Relaxed structures from a DFT study of these cases:
- an Al dangling bond (backed by three N) with added F near the interface of Si3N4 on the polar faces of Al0.25Ga0.75N
- an Al dangling bond (backed by three N) near the interface of Si3N4 on the polar faces of Al0.25Ga0.75N

They can include metastable forms and reference structures, such as a clean host or a free molecule. Learned potentials proposed many of the starting structures, and made any amorphous part.

A periodic cell (Al20FGa55H21N146Si50, charge -1), relaxed in r2SCAN:
293
Lattice="11.4786 0 0 -0.4415 11.4701 0 -0.3003 -0.2072 23.7841" pbc="T T T"
H 7.303 10.286 0.023
N 10.202 1.198 0.476
N 0.021 6.63 0.51
N 9.174 4.408 0.673
N 6.106 5.013 0.739
N 7 1.98 0.765
N 3.836 2.725 0.828
N 0.755 3.525 0.839
N 2.127 8.906 0.802
N 10.569 9.681 0.827
N 4.313 11.113 0.75
N 1.641 0.416 0.944
N 3.106 5.814 0.876
N 8.296 7.372 0.92
N 5.245 8.049 0.87
N 7.475 10.414 1.009
Ga 8.744 2.5 1.248
Ga 1.78 7.047 1.329
Ga 10.133 7.859 1.337
Al 9.255 10.963 1.326
Ga 6.548 0.279 1.419
Ga 3.361 0.906 1.443
Al 0.413 1.68 1.363
Ga 5.697 3.186 1.397
Ga 10.952 4.873 1.4
Ga 7.834 5.572 1.448
Al 4.772 6.262 1.41
Ga 3.908 9.355 1.449
Al 0.854 10.183 1.425
Ga 2.592 4.126 1.462
Ga 6.967 8.625 1.561
N 9.233 10.935 3.24
N 0.366 1.755 3.276
N 8.797 2.51 3.253
N 10.953 4.826 3.31
N 4.902 6.266 3.277
N 1.62 7.084 3.263
N 10.068 7.85 3.294
N 3.926 9.445 3.332
N 0.878 10.066 3.333
N 6.551 0.222 3.366
N 3.486 0.991 3.385
N 5.676 3.302 3.354
N 2.583 4.089 3.406
N 7.847 5.536 3.369
N 6.921 8.61 3.464
Ga 1.693 0.435 3.926
Ga 10.105 1.238 3.943
Ga 7.009 2.011 3.936
Al 3.048 5.891 3.944
Ga 10.562 9.644 3.934
Ga 3.9 2.782 3.991
Ga 0.819 3.526 3.967
Ga 9.207 4.278 3.955
Al 6.104 5.044 3.951
Ga -0.067 6.604 3.969
Ga 8.306 7.347 3.982
Al 5.149 8.067 4.025
Al 2.186 8.81 3.998
Ga 7.45 10.423 3.973
Ga 4.353 11.181 4.01
F 3.46 7.566 4.598
N 1.688 0.471 5.904
N 10.095 1.23 5.9
N 6.99 1.958 5.911
N 3.898 2.735 5.94
N 0.766 3.533 5.928
N 9.253 4.298 5.91
N 6.108 5.04 5.854
N 2.972 5.752 5.936
N -0.029 6.556 5.938
N 8.35 7.358 5.923
N 10.526 9.658 5.891
N 7.429 10.464 5.93
N 5.266 8.151 5.959
N 2.111 8.901 5.962
N 4.372 11.13 5.98
Al 6.546 0.211 6.531
Ga 8.762 2.5 6.516
Ga 5.667 3.261 6.532
Al 10.987 4.803 6.521
Ga 7.871 5.559 6.495
Ga 4.769 6.318 6.527
Al 1.723 7.091 6.509
Ga 10.124 7.873 6.529
Ga 7.008 8.651 6.529
Al 3.895 9.365 6.534
Ga 9.209 10.921 6.543
Ga 3.456 0.952 6.561
Ga 0.38 1.739 6.561
Ga 2.56 4.008 6.56
Ga 0.814 10.163 6.572
N 6.537 0.215 8.443
N 10.993 4.79 8.426
N 7.828 5.553 8.439
N 1.724 7.095 8.404
N 3.924 9.332 8.432
N 3.422 0.997 8.537
N 0.415 1.7 8.543
N 8.758 2.502 8.464
N 5.63 3.283 8.5
N 2.606 3.985 8.525
N 4.831 6.311 8.496
N 10.112 7.912 8.481
N 6.964 8.63 8.48
N 9.212 10.918 8.503
N 0.837 10.204 8.555
Ga 9.2 4.313 9.029
Ga -0.038 6.603 9.033
Ga 8.323 7.358 9.021
Al 5.23 8.091 9.026
Ga 10.088 1.235 9.115
Ga 6.98 1.998 9.092
Al 3.901 2.748 9.115
Ga 0.836 3.513 9.147
Al 6.109 5.031 9.054
Ga 3.021 5.806 9.088
Ga 2.15 8.862 9.111
Ga 7.432 10.412 9.092
Ga 4.309 11.134 9.069
Al 1.718 0.459 9.183
Ga 10.556 9.695 9.197
N 8.347 7.379 10.934
N 5.212 8.088 10.921
N 3.907 2.761 11.018
N 9.194 4.313 10.957
N 6.131 5 10.951
N 2.964 5.841 11.043
N -0.019 6.642 10.959
N 4.263 11.05 11.016
N 1.692 0.462 11.119
N 10.069 1.296 11.064
N 7.04 1.98 11.07
N 2.178 8.807 11.088
N 7.433 10.413 11.057
N 0.813 3.495 11.151
N 10.557 9.757 11.223
Ga 10.964 4.868 11.532
Ga 6.466 0.166 11.591
Al 8.786 2.579 11.582
Ga 5.675 3.231 11.635
Ga 7.861 5.62 11.586
Ga 4.783 6.274 11.552
Ga 10.099 7.902 11.607
Ga 6.984 8.596 11.561
Al 3.928 9.266 11.604
Ga 3.485 0.97 11.72
Al 0.349 1.709 11.668
Al 1.67 7.071 11.677
Ga 2.603 4.059 11.782
Ga 9.131 11.026 11.762
Ga 0.943 10.118 11.87
H 0.213 1.508 13.245
H 3.776 1.14 13.308
N 6.089 -0.001 13.422
N 8.938 2.947 13.39
N 10.788 5.204 13.46
N 8.07 5.772 13.505
N 5.003 6.112 13.454
N 9.989 7.82 13.502
N 6.976 8.284 13.453
N 1.391 7.152 13.552
N 4.054 8.694 13.559
N 5.572 3.147 13.729
N 2.948 4.277 13.658
N 9.015 0 13.811
N 1.572 9.832 13.82
H -0.021 4.537 13.875
Si 9.143 4.567 13.939
H 4.259 9.629 13.95
H 6.543 3.393 13.953
Si 8.391 7.417 14.008
Si 5.485 7.62 14.042
Si -0.217 6.843 14.118
Si 4.551 4.659 14.208
H 0.437 2.649 14.292
Si 2.38 8.345 14.316
Si 5.579 1.337 14.432
H 9.314 10.975 14.361
Si 6.949 11.187 14.486
Si 8.827 1.723 14.568
N 0.545 3.386 15.003
N 7.244 1.388 15.139
Si 2.167 3.899 15.117
Si 0.889 10.603 15.111
N 1.516 0.806 15.373
N 10.664 10.647 15.535
N 9.196 4.321 15.607
N 3.362 2.737 15.704
N 8.46 7.86 15.715
N 4.646 0.459 15.769
N 10.085 1.836 15.772
N 5.683 7.656 15.755
N 6.581 10.178 15.788
N 4.702 4.839 15.941
N -0.388 6.795 15.87
Si 10.611 3.457 16.027
N 2.8 8.046 16.008
Si -0.109 0.808 16.136
Si 3.014 1.177 16.141
H 9.043 5.116 16.213
N 1.942 5.256 16.242
Si 7.029 8.591 16.294
Si 4.365 7.93 16.747
Si 4.53 3.347 16.833
Si 9.8 7.588 16.75
N 1.279 10.025 16.753
Si 5.261 10.865 16.777
H 6.415 2.068 16.911
Si 3.436 5.398 17.049
Si 0.494 5.754 17.005
Si -0.372 10.201 17.156
N 4.239 9.575 17.385
N 11.071 4.209 17.466
Si 2.502 9.164 17.454
N 5.69 2.368 17.57
H 6.81 6.047 17.68
N 2.578 1.356 17.785
N 10.294 8.919 17.796
N -0.152 0.318 17.862
N 9.395 6.436 17.94
N 4.048 6.703 17.949
N 6.849 0.125 18.026
N 3.483 4.008 18.046
N 7.079 8.77 18.006
H 2.021 0.621 18.192
N 0.601 6.748 18.44
H 8.742 2.138 18.503
Si 7.922 5.992 18.642
Si 7.366 10.364 18.733
Si 2.66 2.737 18.786
Si 10.056 3.888 18.904
Si 5.907 1.281 19
N 9.639 2.207 18.978
N 8.349 4.426 19.182
Si 10.563 6.514 19.226
N 2.1 8.849 19.188
Si 10.357 0.687 19.282
N 8.972 10.674 19.36
Si 10.103 9.298 19.5
Si 6.496 8.129 19.571
Si 4.27 6.278 19.673
N 4.968 -0.06 19.794
N 1.289 3.029 19.819
Si 1.599 7.267 19.795
N 10.923 4.978 19.927
N 3.809 2.306 19.96
N 5.423 4.903 20.001
N 2.56 5.86 20.125
N 7.49 6.861 20.093
N 4.888 7.926 20.121
N 6.395 2.477 20.217
N 9.89 7.773 20.169
N 6.634 9.758 20.168
Si 7.109 4.04 20.285
N 2.133 0.324 20.355
Si 1.713 10.068 20.433
Si 1.117 4.653 20.47
N -0.033 9.89 20.451
Si 3.766 0.748 20.638
Si 4.889 3.373 20.599
Si 4.775 9.744 20.652
Si 1.121 1.6 20.909
N 10.983 0.935 20.998
H -0.392 10.705 20.967
Si 8.684 7.37 21.321
N 0.694 7.364 21.404
H 0.158 8.231 21.367
N 3.134 9.89 21.521
Si 7.254 10.1 21.771
N 8.365 0.285 22.018
N 7.35 4.31 22.017
N 0.762 4.829 22.176
N 9.532 6.023 22.196
N 8.195 8.747 22.166
N 5.525 10.161 22.248
N 4.07 0.959 22.309
N 4.504 3.654 22.251
H 7.569 0.821 22.385
Si 9.806 1.255 22.387
N 1.666 2.301 22.39
N 10.108 3.034 22.376
H 5.487 6.134 22.374
Si -0.179 6.239 22.496
Si 8.953 4.399 22.686
Si 5.772 4.744 22.784
Si 4.051 10.852 22.801
Si 3.422 2.424 22.895
Si 0.37 3.352 22.903
H 4.995 7.907 23.635
H 1.89 8.693 23.565
H 10.228 9.455 23.587
H 7.928 7.323 23.695

A periodic cell (Al20FGa55H21N146Si50, charge +1), relaxed in r2SCAN:
293
Lattice="11.4786 0 0 -0.4415 11.4701 0 -0.3003 -0.2072 23.7841" pbc="T T T"
H 7.269 10.351 0.012
N 10.19 1.208 0.47
N 0.006 6.638 0.475
N 9.177 4.411 0.664
N 6.109 5.023 0.72
N 2.137 8.966 0.74
N 6.991 1.99 0.774
N 3.844 2.71 0.795
N 0.728 3.523 0.805
N 5.253 8.085 0.833
N 10.56 9.695 0.807
N 4.307 11.095 0.768
N 1.634 0.444 0.933
N 8.295 7.38 0.904
N 7.467 10.44 0.998
Ga 8.742 2.504 1.235
N 3.089 5.824 1.199
Ga 1.713 7.152 1.206
Al 0.387 1.684 1.348
Al 4.86 6.311 1.34
Ga 10.123 7.877 1.316
Al 9.245 10.982 1.305
Ga 6.535 0.292 1.419
Ga 3.362 0.896 1.427
Ga 5.693 3.198 1.381
Ga 2.541 3.998 1.379
Ga 10.946 4.886 1.381
Ga 7.848 5.577 1.43
Al 0.834 10.217 1.392
Ga 6.991 8.653 1.529
Ga 3.903 9.349 1.474
N 8.789 2.528 3.246
Al 3.037 5.869 3.17
N 1.648 7.214 3.163
N 9.225 10.952 3.224
N 0.354 1.775 3.266
N 5.658 3.337 3.342
N 2.572 4.034 3.328
N 10.975 4.865 3.298
N 4.886 6.359 3.261
N 10.088 7.859 3.279
N 0.856 10.106 3.307
N 6.523 0.219 3.367
N 3.493 0.966 3.375
N 7.832 5.553 3.355
N 6.943 8.629 3.439
N 3.888 9.318 3.402
Ga 1.682 0.465 3.911
Ga 10.095 1.254 3.935
Ga 6.995 2.027 3.925
Ga 9.21 4.298 3.942
Al 6.085 5.075 3.947
Ga 10.544 9.665 3.918
Ga 3.901 2.772 3.972
Ga 0.815 3.538 3.952
Ga -0.023 6.64 3.957
Ga 8.326 7.354 3.963
Al 5.214 8.077 3.991
Al 2.117 8.863 3.963
Ga 7.454 10.448 3.96
Ga 4.341 11.148 4.024
F 2.722 6.207 4.963
N 6.114 5.051 5.845
N 1.696 0.468 5.888
N 10.095 1.234 5.889
N 6.986 1.968 5.898
N 3.901 2.745 5.923
N 0.789 3.552 5.916
N 9.271 4.307 5.894
N -0.001 6.573 5.932
N 8.337 7.365 5.904
N 5.187 8.116 5.883
N 2.156 8.836 5.893
N 10.537 9.658 5.874
N 7.422 10.463 5.914
N 4.37 11.118 5.978
N 3.038 5.811 6.43
Al 6.547 0.218 6.53
Ga 8.763 2.507 6.513
Ga 5.674 3.264 6.542
Al 10.997 4.815 6.527
Ga 7.897 5.558 6.495
Ga 10.11 7.883 6.53
Ga 6.985 8.658 6.503
Al 3.889 9.359 6.529
Ga 9.211 10.922 6.542
Ga 3.461 0.947 6.565
Ga 0.375 1.733 6.56
Ga 2.548 3.908 6.63
Ga 4.924 6.352 6.627
Al 1.653 7.174 6.642
Ga 0.828 10.158 6.551
N 6.536 0.221 8.433
N 10.998 4.801 8.424
N 7.827 5.556 8.431
N 6.939 8.632 8.447
N 3.917 9.329 8.42
N 3.425 1.007 8.528
N 0.416 1.711 8.53
N 8.759 2.509 8.453
N 5.63 3.292 8.498
N 1.693 7.136 8.492
N 10.099 7.918 8.473
N 0.844 10.206 8.526
N 9.212 10.92 8.492
N 2.609 3.994 8.558
N 4.852 6.325 8.554
Ga 9.203 4.315 9.038
Ga 8.308 7.366 9.024
Ga 10.085 1.239 9.117
Ga 6.984 2 9.1
Al 3.913 2.747 9.146
Al 6.125 5.024 9.094
Ga 3.013 5.829 9.143
Ga -0.072 6.61 9.08
Al 5.225 8.114 9.073
Ga 7.429 10.416 9.09
Ga 4.312 11.138 9.075
Al 1.717 0.465 9.18
Ga 0.822 3.517 9.177
Ga 2.152 8.897 9.169
Ga 10.557 9.701 9.2
N 8.34 7.385 10.93
N 5.21 8.101 10.947
N 3.912 2.762 11.032
N 9.196 4.316 10.958
N 6.136 4.997 10.974
N -0.029 6.644 10.986
N 7.432 10.415 11.047
N 4.263 11.054 11.012
N 1.687 0.46 11.103
N 10.068 1.299 11.057
N 7.042 1.983 11.067
N 2.966 5.846 11.07
N 2.183 8.821 11.117
N 0.813 3.495 11.162
N 10.558 9.76 11.216
Ga 6.467 0.171 11.596
Al 8.787 2.582 11.589
Ga 10.961 4.867 11.559
Ga 7.867 5.625 11.602
Ga 4.79 6.277 11.579
Ga 10.091 7.91 11.623
Ga 6.987 8.604 11.582
Al 3.931 9.281 11.645
Ga 3.475 0.966 11.732
Al 0.347 1.703 11.675
Ga 5.678 3.226 11.663
Al 1.666 7.078 11.699
Ga 2.606 4.055 11.806
Ga 9.129 11.031 11.769
Ga 0.94 10.126 11.895
H 0.213 1.485 13.247
H 3.711 1.113 13.308
N 6.093 0.006 13.424
N 8.939 2.946 13.394
N 10.787 5.202 13.475
N 8.074 5.773 13.512
N 5.008 6.111 13.469
N 9.99 7.824 13.51
N 6.979 8.285 13.463
N 1.391 7.151 13.564
N 4.057 8.697 13.579
N 5.579 3.14 13.742
N 2.955 4.276 13.67
N 9.023 -0.007 13.804
N 1.573 9.832 13.826
H -0.022 4.536 13.896
H 6.55 3.39 13.965
Si 9.142 4.566 13.953
Si 8.394 7.418 14.02
H 4.259 9.627 13.985
Si -0.217 6.844 14.129
Si 5.489 7.62 14.057
Si 4.556 4.657 14.225
H 0.441 2.644 14.301
Si 2.379 8.343 14.331
H 9.322 10.969 14.357
Si 5.606 1.338 14.457
Si 6.957 11.177 14.487
Si 8.837 1.719 14.572
N 0.548 3.385 15.006
Si 2.17 3.893 15.127
Si 0.891 10.603 15.117
N 7.26 1.378 15.151
N 1.52 0.805 15.378
N 10.665 10.644 15.538
N 9.194 4.313 15.619
N 3.369 2.734 15.712
N 8.463 7.856 15.723
N 4.656 0.457 15.771
N 10.091 1.832 15.775
N 5.687 7.649 15.766
N 6.584 10.171 15.789
N -0.385 6.792 15.877
Si 10.613 3.452 16.033
N 4.711 4.833 15.954
N 2.801 8.043 16.018
Si -0.105 0.804 16.14
Si 3.02 1.172 16.142
H 9.041 5.108 16.225
N 1.948 5.249 16.25
Si 7.033 8.585 16.3
Si 4.537 3.34 16.842
Si 9.804 7.584 16.755
Si 4.367 7.925 16.755
N 1.281 10.023 16.757
Si 5.266 10.857 16.778
H 6.425 2.064 16.923
Si 0.498 5.748 17.006
Si 3.441 5.39 17.056
Si -0.37 10.195 17.157
N 4.243 9.572 17.392
N 11.075 4.205 17.472
Si 2.506 9.165 17.455
N 5.696 2.359 17.58
H 6.808 6.038 17.678
N 2.591 1.341 17.79
N 10.299 8.912 17.801
N -0.149 0.312 17.866
N 9.396 6.429 17.942
N 6.858 0.114 18.029
N 4.05 6.697 17.956
N 7.081 8.762 18.011
N 3.49 4 18.058
H 2.026 0.608 18.189
N 0.603 6.74 18.444
H 8.755 2.132 18.477
Si 7.922 5.985 18.638
Si 7.371 10.353 18.736
Si 2.659 2.726 18.784
Si 10.06 3.88 18.906
Si 5.921 1.264 19
N 9.636 2.199 18.983
N 8.352 4.42 19.183
Si 10.562 6.508 19.224
N 2.105 8.844 19.192
Si 10.354 0.678 19.275
N 8.974 10.664 19.368
Si 10.107 9.291 19.502
Si 6.494 8.119 19.567
Si 4.271 6.274 19.671
N 4.974 -0.072 19.801
N 1.282 3.019 19.811
Si 1.604 7.262 19.786
N 10.926 4.974 19.934
N 3.788 2.302 19.983
N 5.426 4.898 20.01
N 2.563 5.853 20.13
N 7.486 6.852 20.092
N 4.888 7.918 20.128
N 6.388 2.467 20.221
N 9.891 7.765 20.173
N 6.633 9.747 20.173
Si 7.107 4.029 20.271
N 2.136 0.309 20.358
Si 1.712 10.055 20.434
Si 1.126 4.648 20.454
N -0.033 9.878 20.465
Si 3.768 0.736 20.632
Si 4.885 3.367 20.589
Si 4.776 9.729 20.652
Si 1.121 1.587 20.895
N 10.982 0.928 20.996
H -0.391 10.694 20.977
Si 8.676 7.364 21.309
N 0.697 7.361 21.403
H 0.166 8.233 21.366
N 3.132 9.869 21.534
Si 7.256 10.082 21.768
N 8.363 0.272 22.014
N 7.347 4.301 22.012
N 4.498 3.653 22.249
N 0.777 4.828 22.177
N 9.523 6.012 22.186
N 8.193 8.73 22.179
H 7.558 0.818 22.346
N 4.076 0.936 22.311
N 5.527 10.139 22.262
Si 9.8 1.248 22.36
N 1.663 2.294 22.381
N 10.098 3.03 22.359
H 5.471 6.136 22.373
Si -0.197 6.232 22.448
Si 8.949 4.395 22.667
Si 5.779 4.739 22.751
Si 4.05 10.828 22.799
Si 3.425 2.404 22.858
Si 0.352 3.342 22.862
H 1.938 8.829 23.507
H 5.01 8.014 23.604
H 10.206 9.464 23.566
H 7.936 7.342 23.676

A periodic cell (Al20FGa55H21N146Si50, charge +1), relaxed in r2SCAN:
293
Lattice="11.4786 0 0 -0.4415 11.4701 0 -0.3003 -0.2072 23.7841" pbc="T T T"
H 7.264 10.381 -0.001
N 10.191 1.202 0.46
N 0.034 6.625 0.523
N 9.171 4.406 0.672
N 6.094 5.033 0.74
N 6.984 1.994 0.77
N 3.836 2.713 0.807
N 0.724 3.513 0.813
N 2.134 8.915 0.815
N 10.565 9.681 0.814
N 4.304 11.09 0.769
N 1.636 0.423 0.944
N 8.294 7.366 0.914
N 5.257 8.076 0.857
N 7.47 10.452 0.985
Ga 8.736 2.498 1.236
Al 0.383 1.664 1.344
Ga 10.12 7.865 1.327
Al 9.251 10.977 1.298
Ga 6.534 0.295 1.421
Ga 3.362 0.891 1.434
Ga 5.69 3.203 1.388
Ga 2.525 3.971 1.432
Ga 10.935 4.867 1.398
N 3.104 5.805 1.43
Al 4.865 6.317 1.43
Ga 1.711 7.12 1.36
Al 0.836 10.198 1.413
Ga 7.841 5.565 1.466
Ga 7.008 8.666 1.523
Ga 3.912 9.346 1.485
N 8.78 2.511 3.25
N 9.242 10.947 3.215
N 0.323 1.722 3.26
N 5.645 3.335 3.341
N 10.958 4.837 3.312
N 5.224 6.547 3.288
N 10.072 7.854 3.285
N 0.864 10.078 3.325
N 6.522 0.224 3.368
N 3.485 0.973 3.383
N 2.452 3.921 3.367
N 7.861 5.525 3.381
Al 2.838 5.743 3.382
N 1.615 7.154 3.355
N 7.014 8.705 3.428
N 3.885 9.34 3.411
Ga 1.68 0.449 3.91
Ga 10.076 1.232 3.939
Ga 6.984 2.03 3.927
Ga 10.543 9.653 3.923
Ga 3.89 2.789 3.982
Ga 0.729 3.463 3.972
Ga 9.202 4.276 3.96
Al 6.089 5.045 4.029
Ga -0.109 6.612 4.002
Ga 8.305 7.345 3.968
Al 5.298 8.236 4.014
Al 2.133 8.848 3.999
Ga 7.487 10.487 3.965
Ga 4.337 11.173 4.027
N 4.293 5.912 4.405
N 1.699 0.468 5.893
N 10.087 1.223 5.893
N 6.988 1.954 5.899
N 3.909 2.772 5.931
N 0.75 3.514 5.933
N 9.3 4.277 5.909
N 6.281 4.987 5.908
N 8.336 7.372 5.91
N 5.252 8.225 5.885
N 2.168 8.831 5.905
N 10.543 9.661 5.881
N 7.442 10.484 5.92
N -0.078 6.564 5.955
N 4.369 11.138 5.981
F 2.595 5.776 6.2
Ga 4.961 6.353 6.294
Al 6.554 0.218 6.536
Ga 8.759 2.497 6.522
Ga 7.972 5.556 6.533
Ga 10.082 7.9 6.546
Ga 7.021 8.684 6.523
Al 3.902 9.375 6.533
Ga 3.466 0.948 6.571
Ga 0.349 1.698 6.579
Ga 5.703 3.262 6.557
Ga 2.484 3.789 6.642
Al 10.985 4.794 6.553
Al 1.561 7.197 6.583
Ga 0.828 10.163 6.559
Ga 9.215 10.923 6.557
N 4.804 6.309 8.328
N 6.536 0.216 8.438
N 10.998 4.789 8.442
N 1.696 7.119 8.422
N 3.913 9.334 8.413
N 3.422 1.003 8.529
N 0.412 1.697 8.543
N 8.757 2.502 8.463
N 5.628 3.277 8.503
N 2.599 3.982 8.526
N 7.849 5.563 8.458
N 10.104 7.92 8.485
N 6.95 8.629 8.455
N 0.844 10.199 8.527
N 9.212 10.915 8.504
Al 6.101 5.043 9.01
Ga 8.316 7.367 9.039
Al 5.213 8.077 8.989
Ga 10.078 1.232 9.133
Ga 6.983 1.996 9.108
Al 3.913 2.742 9.14
Ga 9.199 4.306 9.058
Ga 3.027 5.825 9.059
Ga -0.064 6.603 9.069
Ga 2.152 8.878 9.142
Ga 7.426 10.411 9.101
Ga 4.314 11.133 9.077
Al 1.718 0.456 9.188
Ga 0.817 3.507 9.188
Ga 10.558 9.7 9.212
N 6.12 5.009 10.914
N 8.344 7.383 10.938
N 5.204 8.072 10.884
N 3.904 2.757 11.023
N 9.192 4.308 10.972
N 2.964 5.837 11.011
N -0.026 6.638 10.975
N 4.262 11.045 11.012
N 1.687 0.453 11.107
N 10.065 1.292 11.07
N 7.039 1.981 11.073
N 2.177 8.807 11.092
N 7.427 10.409 11.055
N 0.811 3.488 11.164
N 10.558 9.756 11.223
Ga 6.463 0.167 11.601
Al 8.783 2.575 11.598
Ga 5.673 3.237 11.635
Ga 10.959 4.864 11.559
Ga 7.851 5.62 11.585
Ga 4.779 6.268 11.552
Ga 10.094 7.905 11.623
Ga 6.973 8.591 11.562
Al 3.932 9.258 11.604
Ga 3.476 0.96 11.733
Al 0.347 1.695 11.682
Al 1.67 7.066 11.68
Ga 2.605 4.057 11.79
Ga 9.125 11.022 11.78
Ga 0.943 10.116 11.891
H 3.713 1.115 13.307
H 0.217 1.481 13.254
N 6.091 0.008 13.428
N 8.94 2.943 13.4
N 5.004 6.107 13.446
N 6.974 8.28 13.448
N 10.787 5.2 13.473
N 8.067 5.767 13.501
N 1.394 7.147 13.549
N 9.989 7.817 13.508
N 4.059 8.689 13.55
N 5.577 3.144 13.726
N 2.951 4.278 13.658
N 9.021 -0.008 13.811
N 1.573 9.829 13.819
H 6.549 3.395 13.947
H -0.024 4.533 13.895
Si 9.139 4.565 13.949
H 4.263 9.624 13.943
Si 8.389 7.413 14.01
Si 5.486 7.615 14.043
Si -0.214 6.841 14.125
Si 4.555 4.655 14.212
H 0.44 2.644 14.303
Si 2.383 8.34 14.317
H 9.32 10.967 14.365
Si 5.605 1.343 14.455
Si 6.954 11.18 14.489
Si 8.837 1.719 14.578
N 0.548 3.386 15.007
Si 2.17 3.896 15.121
Si 0.893 10.602 15.113
N 7.258 1.381 15.152
N 1.523 0.804 15.378
N 10.667 10.646 15.535
N 9.197 4.319 15.617
N 3.371 2.737 15.706
N 8.46 7.852 15.716
N 4.656 0.462 15.773
N 10.093 1.834 15.779
N 5.685 7.649 15.754
N 6.584 10.171 15.79
N 4.709 4.837 15.943
N -0.382 6.793 15.875
Si 10.614 3.456 16.035
N 2.806 8.045 16.005
Si -0.101 0.805 16.14
Si 3.022 1.176 16.142
H 9.04 5.112 16.225
N 1.948 5.252 16.245
Si 7.032 8.583 16.296
Si 4.369 7.927 16.747
Si 4.54 3.345 16.838
Si 9.803 7.583 16.751
N 1.282 10.02 16.753
Si 5.265 10.86 16.778
H 6.426 2.067 16.924
Si 3.442 5.394 17.05
Si 0.5 5.75 17.007
Si -0.369 10.194 17.154
N 4.243 9.572 17.388
N 11.076 4.208 17.475
Si 2.507 9.164 17.452
N 5.699 2.366 17.581
H 6.81 6.041 17.691
N 2.592 1.351 17.79
N 10.299 8.912 17.798
N -0.145 0.311 17.865
N 9.399 6.431 17.944
N 6.857 0.117 18.029
N 4.051 6.701 17.951
N 7.081 8.761 18.009
N 3.493 4.005 18.054
H 2.026 0.617 18.189
N 0.608 6.741 18.447
H 8.759 2.137 18.476
Si 7.928 5.989 18.647
Si 7.372 10.354 18.733
Si 2.664 2.734 18.786
Si 10.065 3.882 18.912
Si 5.923 1.272 19.003
N 9.64 2.202 18.982
N 8.357 4.425 19.195
Si 10.567 6.509 19.226
N 2.107 8.846 19.191
Si 10.356 0.679 19.273
N 8.976 10.665 19.364
Si 10.11 9.292 19.499
Si 6.499 8.121 19.57
Si 4.274 6.278 19.669
N 4.978 -0.064 19.804
N 1.288 3.026 19.817
Si 1.607 7.266 19.792
N 10.93 4.977 19.943
N 3.793 2.309 19.986
N 5.427 4.905 20.015
N 2.567 5.858 20.136
N 7.496 6.859 20.102
N 4.891 7.921 20.126
N 6.39 2.474 20.229
N 9.902 7.766 20.176
N 6.636 9.75 20.172
Si 7.109 4.038 20.282
N 2.139 0.314 20.36
Si 1.715 10.06 20.434
Si 1.13 4.654 20.463
N -0.029 9.882 20.46
Si 3.771 0.742 20.637
Si 4.888 3.374 20.599
Si 4.78 9.734 20.652
Si 1.123 1.591 20.897
N 10.983 0.932 20.994
H -0.389 10.697 20.974
Si 8.69 7.374 21.319
N 0.708 7.369 21.422
H 0.17 8.236 21.379
N 3.135 9.872 21.532
Si 7.26 10.089 21.766
N 8.361 0.282 22.002
N 7.347 4.316 22.024
N 0.79 4.832 22.192
N 9.541 6.026 22.214
N 8.205 8.744 22.18
H 7.553 0.832 22.321
N 4.075 0.941 22.317
N 4.496 3.66 22.26
N 5.529 10.143 22.261
Si 9.799 1.254 22.356
N 1.661 2.292 22.387
N 10.1 3.037 22.362
H 5.467 6.144 22.381
Si -0.174 6.239 22.479
Si 8.952 4.404 22.68
Si 5.775 4.751 22.77
Si 4.05 10.829 22.8
Si 3.422 2.407 22.868
Si 0.352 3.342 22.87
H 5.011 7.982 23.625
H 1.906 8.709 23.576
H 10.216 9.45 23.573
H 7.933 7.301 23.684
